At the rev-vdW-DF2 level, rhombohedral Bi3PTe2Br2 (R3m) (remark: with spin-orbit coupling) shows a decomposition energy ΔEd (compound minus competing phases) of 58 meV atom⁻¹.